DFT results

Task: estimate the HSE06 on r2SCAN geometries result for an O atom (bonded to 1 In, 1 Ga and 1 Zn; to 1 In, 1 Ga and 2 Zn without the defect; 2.91 Å from the defect) at an O vacancy holding one H (charge +1; as H on metal; the missing O was bonded to 2 Ga and 2 Zn; nearest metals Ga at 1.8 Å, Ga at 1.9 Å, Zn at 2.6 Å, Zn at 3.3 Å and Zn at 3.6 Å) in low-density a-InGaZnO4 (ρ = 5.24 g/cm³) (remark: such values missed their lab check; a learned potential made the glass).
Answer: quadrupole coupling C_Q of ¹⁷O 4.13 MHz